Calculated properties

Q: What does TASK give for a missing O atom near the SiO₂-on-Si₃N₄ interface (a-SiO₂ side, 2.6 Å from interface 2, site with 2 Si nearest neighbors) (remark: one site in one model; a metastable level in HSE06; not converged with the cell's size; the same calculation in HSE06 missed its lab check)?
A: The +2/+1 trap level above the valence band edge of amorphous Si₃N₄ is 0.82 eV.